| Formula | Case | Functional | Remark | Mean cation Bader charge in cation layer 1 (counted from the surface, mean of both faces) [e] | Mean cation Bader charge in cation layer 2 (counted from the surface, mean of both faces) [e] | Mean cation Bader charge in cation layer 3 (counted from the surface, mean of both faces) [e] | Mean cation Bader charge in cation layer 4 (counted from the surface, mean of both faces) [e] |
|---|---|---|---|---|---|---|---|
| slab model of the cubic HfO2 (110) surface (Fm-3m, free-standing, 7 cation layers) | clean slab with symmetry constraints | r2SCAN+rVV10 | not checked against measurements; keeps its phase only while its symmetry is held | 2.60 | 2.68 | 2.70 | 2.70 |